Calculated properties

Ba2VS4 (space group P21/m) was studied in r2SCAN+rVV10, where its density equals 3.99 g/cm³, its decomposition energy ΔE_d (compound minus competing phases) equals 17 meV atom⁻¹ and its cohesive energy (E_coh) equals 5.00 eV per atom.

Ge4Se9 (space group Pca21, #29) was studied in an optimally tuned hybrid (PBE-based), where its tuned fraction of short-range exact exchange equals 33.9 % and its quadratic spread of the Wannier function used to tune the functional equals 2.17 Å².

Pb4TeCl6 (space group Imm2, #44) was studied in r2SCAN+rVV10, where its density equals 6.43 g/cm³, its decomposition energy ΔE_d (compound minus competing phases) equals 36 meV atom⁻¹ and its cohesive energy (E_coh) equals 3.32 eV per atom.

Co3Pb5Si (cobalt lead silicide) (space group C2/m, #12) was studied in r²SCAN, where its E_f equals 0.29 eV per atom.

The (001) surface of Mg3Rh3Ga (space group I4mm) was studied in r²SCAN, where its γ_surf equals 0.52 J m-2.

Within r2SCAN+rVV10, OsIn36Te18Se17 (space group P3m1, #156) is found to have a largest site-resolved magnetic moment of 0.50 μ_B, a magnetic polarization J of 0.00 T, an absolute value of the spin polarization at E_F of 6 % and a FM stabilisation energy against the most favourable competing order of 5 meV per magnetic atom.

Y6Bi17TcO36 (yttrium bismuth technetium oxide) (space group P1, #1) was studied in HSE06, where its calculated VBM–CBM gap equals 2.73 eV.

GeSi2Se6 (space group C2/c) was studied in the study of doping limits (r2SCAN+rVV10, against HSE06's band edges), where its n-type Fermi-level limit below E_C equals -0.295 eV and its VBM-referenced Fermi energy at the hole-doping limit equals -0.19 eV.